DFT results

Compound  Symmetry  Method  Energy of formation [eV/atom]
Mg2ZrI6  P21/m  r2SCAN+rVV10  -1.14